First-principles data

According to r2SCAN+rVV10, triclinic TcHICl6 (space group P1, No. 1) has a maximum spin moment within an atomic sphere of 1.86 μ_B.

At the r2SCAN shifted to the HSE06 gap + SOC level, cubic La2Pt2O7 (space group Fd-3m, No. 227) shows a static refractive index n(0) of 2.41, an electronic dielectric constant of 5.83, an index of refraction at 589 nm of 2.54, an optical absorption edge at 1 μm⁻¹ (direct transitions only) of 3.00 eV, a calculated absorption onset relative to the band gap of 0.57 eV and an optical absorption edge at 10 μm⁻¹ (direct transitions only) of 3.91 eV.